We ran GGA-PBEsol on a neutral O interstitial in Y7Rh3 (P63mc) (40-atom cell) and found that its DOS near E_F (about ±0.4 eV) is 1.014 states/eV per atom. We ran GGA-PBEsol on F substituting for O in TiVO3 (R-3) (1 in 24) and found that its calculated energy gap between occupied and unoccupied states is 0.000 eV. We ran OFR2 on tetragonal ordered Cd₀.₈Hg₀.₂O (No. 87) and found that its DOS near E_F (about ±0.2 eV) is 0.174 states/eV per atom. We ran MS-PBEl on trigonal Zn₂Al₃ (No. 164) and found that its DOS near E_F (about ±0.4 eV) is 0.354 states/eV per atom.